When NiY<sub>3</sub>(010) (Pnma, #62) is calculated with r2SCAN meta-GGA (remark: on (010), with the saddle 0.95 eV below the gas), the r2SCAN activation energy for H<sub>2</sub>O dissociation from the gas phase is 0.00 eV. We ran r2SCAN meta-GGA on the (110) surface of SrAu11Ga (C2/m) (remark: on the SrAu3 side of (110), O next to Sr, H to Au) and found that its r2SCAN activation energy for H<sub>2</sub>O dissociation from the gas phase is 0.08 eV, its energy barrier for H<sub>2</sub>O dissociation from the molecularly adsorbed state (r²SCAN) is 0.97 eV and its r2SCAN transition-state energy for H<sub>2</sub>O dissociation is 0.08 eV. We ran r2SCAN meta-GGA on the (101) surface of HfIn (P4/mmm) (remark: on (101), with the saddle 0.39 eV below the gas) and found that its r2SCAN activation energy for H<sub>2</sub>O dissociation from the gas phase is 0.00 eV. We ran r2SCAN meta-GGA on the (001) surface of Cu3SbSe4 (I-42m) (remark: on (001), O next to Cu, H to Se) and found that its r2SCAN activation energy for H<sub>2</sub>O dissociation from the gas phase is 1.46 eV, its energy barrier for H<sub>2</sub>O dissociation from the molecularly adsorbed state (r²SCAN) is 1.86 eV, its r2SCAN transition-state energy for H<sub>2</sub>O dissociation is 1.462 eV and its r2SCAN final-state (FS) energy of H<sub>2</sub>O split into neighbouring adsorbates is 1.42 eV. We ran r2SCAN meta-GGA on Al<sub>3</sub>Cu<sub>2</sub>Sr(0001) (P6/mmm, #191) (remark: on the SrCu2 side of (0001), with the saddle 0.18 eV below the gas) and found that its r2SCAN activation energy for H<sub>2</sub>O dissociation from the gas phase is 0.00 eV. When the (310) surface of Ta4Ru (I4/m) is calculated with r2SCAN meta-GGA (remark: on (310), with the saddle 0.55 eV below the gas), the r2SCAN activation energy for H<sub>2</sub>O dissociation from the gas phase is 0.00 eV. We ran r2SCAN meta-GGA on SnTa<sub>8</sub>(110) (I4/mmm, #139) (remark: on the Ta side of (110), with the saddle 0.61 eV below the gas) and found that its r2SCAN activation energy for H<sub>2</sub>O dissociation from the gas phase is 0.00 eV. When RhTa<sub>5</sub>(001) (C2/m, #12) is calculated with r2SCAN meta-GGA (remark: on the Ta side of (001), with the saddle 0.76 eV below the gas), the r2SCAN activation energy for H<sub>2</sub>O dissociation from the gas phase is 0.00 eV.